{"formula": "(Na, Ta) co-substituted perovskite CaTiO3 (4 Na on Ca sites and 4 Ta on Ti sites per 8 formula units)", "case": "single quasirandom atomic arrangement, relaxed to σ_ij = 0", "xc": "HSE06 on r2SCAN+rVV10 geometries", "remark": "not checked against measurements; the perovskite cell's tilts and polarity may come from its cation order", "total energy relative to the perovskite end members (0.5 CaTiO3 + 0.5 NaTaO3) [meV per formula unit]": 50.9}